Crystal	Space group	Case	Method	Calculated bandgap energy [eV]	measured
H3 N1 O4	Pna21, orthorhombic	-	HSE06 hybrid DFT	5.91	-
Br5 Ge2 Li1	Cm, monoclinic	-	DD-RSH-CAM with spin-orbit coupling	3.49	-
CaMg2(PO4)2	P-3	-	r2SCAN meta-GGA	5.67	-
S3 Sb2	Pnma, orthorhombic	-	HSE06+D3	1.68	band gap = 1.72 eV (stibnite)
InSn	I41md	-	DFT (PBEsol)	0.00	InSn (phase not stated): band gap = 0 eV (a metal, no gap)
Cd2 Mg4 S5 Se1	P3m1, trigonal	-	HSE06 hybrid DFT	2.43	-
Ba1 Cs1 Se4 V1	Pnma, orthorhombic	-	r2SCAN meta-GGA	1.41	-
Ca2CrRe2O12	Pba2	-	DD-r2SCANH with spin-orbit coupling	5.46	-
Cd2 I1 Sb1	I-42d, tetragonal	-	r2SCAN+rVV10	1.10	-
SrAl2GeO6	P312	-	r2SCAN meta-GGA	5.08	-
O3 W1	Aem2, orthorhombic	-	HSE06 hybrid DFT	3.32	O3 W1 (P21/c): band gap = 2.7 eV (indirect)
Cs2 Ga1 In1 Te4	C2/c, monoclinic	-	HSE06 hybrid DFT	2.25	-
Al1 Be2 F7	R-3, rhombohedral	-	DD-RSH-CAM	15.96	-
Al1 Cu1 Te2	Pmc21, orthorhombic	-	r2SCAN+rVV10	1.22	Al1 Cu1 Te2 (I-42d): band gap = 2.06 eV (approximate)
Bi2SeS2	R-3m	-	HSE06 hybrid DFT	1.51	-
Si4 Sn1	Cmcm, orthorhombic	-	HSE06 hybrid DFT	0.86	-
As2 In2 Sr1	P63/mmc, hexagonal	-	HSE06+D3	0.47	-
As1 Ir1 Te1	P213, cubic	-	HSE06 hybrid DFT	1.45	-
O2 S2 Sc3	P-6m2, hexagonal	-	r2SCAN meta-GGA	0.00	-
zinc blende GeSi	-	start: r²SCAN	GW (G0W0@r2SCAN)	1.25	Si0.5Ge0.5 (alloy, amorphous): optical gap = 1.43 eV (film, hydrogenated a-Si,Ge:H, about 50 at.% Ge, magnetron sputtered, Tauc plot)
Bi3 P3 S8 W4	P3, trigonal	-	HSE06 hybrid DFT	1.08	-
As1 Os1 S1	P21, monoclinic	-	HSE06 hybrid DFT	2.08	As1 Os1 S1 (P21/c): optical gap = 1.3 eV (298 K, approximate, diffuse reflectance)
Ba3 Bi2 O1	Pbam, orthorhombic	-	r2SCAN+rVV10	0.38	-
GaP	P63mc	-	HSE06 hybrid DFT	2.25	GaP (phase not stated): band gap = 2.32 eV (77 K, indirect)
Ag1 Ca1 I3	C2/m, monoclinic	-	r2SCAN meta-GGA	3.31	-
Ge1 O5 Sb2	Cmc21, orthorhombic	-	PBE0	4.36	-
Ge1 O6 Pb1 Ti2	R3, rhombohedral	-	DD-RSH-CAM with spin-orbit coupling	2.90	-
I3 In1 Zr1	P-31m, trigonal	-	HSE06 hybrid DFT	1.24	-
Ge3P4	I-42m	-	DD-RSH-CAM with spin-orbit coupling	0.48	-
MgZrH4	P4/mmm	-	r2SCAN meta-GGA	0.00	-
CoSbSe	P213	-	DD-r2SCANH with spin-orbit coupling	0.88	-
Ca4 Mg1 S5	Immm, orthorhombic	-	r2SCAN meta-GGA	2.92	-